* WSi2 [I4/mmm]: r2SCAN + defect scattering theory (remark: not checked against measurements; only the initial slope, as a whole at.% may add far less) residual resistivity per at.% of excess Si (dilute limit, with W vacancy as the compensating defect) 103 μΩ cm